{"formula": "Al₄PAs₂Sb", "sg": "Pmm2", "xc": "PBE+D4", "hole conductivity effective mass (directional harmonic mean) [mₑ]": 0.353}